Calculated properties

CsRb3Tl2In2Te4 (Pm) by HSE06 => ΔEf -0.69 eV/atom
LiYC (F-43m) by PBEsol => lowest zone-center optical phonon frequency (negative if imaginary) 408.8 1/cm, average lattice thermal conductivity at 300 K 39.49 W m⁻¹ K⁻¹, direction-averaged lattice contribution to the thermal conductivity at 300 K with every element isotopically pure 40.03 W m⁻¹ K⁻¹, double refraction (ne − no) 0.000
Ti3GaC (Cmcm), -2.4% uniaxial strain along [001], other dimensions held by HSE06 => calculated band gap Eg 0.00 eV
Co3Pd (Immm) by PBEsol => DOS within ~0.4 eV of EF 1.065 states/eV per atom, spin polarisation near the Fermi level -68.61 %, maximum atom-resolved spin moment 1.785 μB
Zr5TiSn2 (I4/mmm), +1.5% shear strain between [001] and [110] by HSE06 => calculated band gap Eg 0.00 eV
Ta3Ru (P4/mmm) by PBEsol => V/N 16.5 A^3/atom
Ru2Ni2GeSi (P4mm) by r2SCAN => ΔEf -0.29 eV/atom
scheelite-type scandium orthovanadate (I41/a), -1.5% biaxial strain in the (001) plane by r2SCAN => lowest zone-center optical phonon frequency (negative if imaginary) 178.4 1/cm, ⟨ε∞⟩ 5.518, directionally averaged long-wavelength refractive index 2.349, double refraction (ne − no) -0.165
HfZr3Ni2Ga6 (R3m) by SevenNet-0 (machine-learned potential) => V/N 16.2 A^3/atom
PdNi2Ga (P4/mmm) by r2SCAN => DOS within ~0.2 eV of EF 0.613 states/eV per atom, average electron speed at the Fermi level 3.119 10⁵ m/s, spin polarisation near the Fermi level -64.56 %, maximum atom-resolved spin moment 0.479 μB
Ta2CrFe (Fm-3m), +2% biaxial strain in the (001) plane by r2SCAN => V/N 14.7 A^3/atom
Sc2N (P-3m1), on the lattice of Sc2O by HSE06 => lowest zone-center optical phonon frequency (negative if imaginary) 215.4 1/cm
V2Ru3In (P4/mmm) by PBEsol => V/N 14.2 A^3/atom
ZrSeS (Cm) by LDA (remark: doubtful: it includes the strain energy of another functional's geometry) => ΔEf -1.55 eV/atom
Hf2Mn3Ir (R-3m), -3% biaxial strain in the (11-20) plane by HSEsol (remark: not the ground state) => calculated band gap Eg 0.00 eV
In2AlGaSe4 (P1) by PBEsol => lowest zone-center optical phonon frequency (negative if imaginary) 10.84 1/cm